Simulation summary

| Formula | Space group | System | Method | Result |
|---|---|---|---|---|
| Cd3Se2Te | Imm2 | (100) surface, 13.2 Å film | MACE-MPA-0 (machine-learned potential) | surface energy γ 0.21 J m⁻² |
| Ti5CrC2N4 | P1 | neutral H interstitial, 24-atom cell, from the pure elements | DFT-r2SCAN | formation enthalpy 1.73 eV |